Ba2Sn3S8 [Pc]
functional: hybrid DFT (HSE06)
net magnetization: 0.00 μ_B/atom

Ti₄HfN₄ (310) [I4/m]
functional: the study of adsorption in HSE06 (starting from r²SCAN's structures)
HSE06-calculated hydrogen adsorption energy ΔE_H: -0.703 eV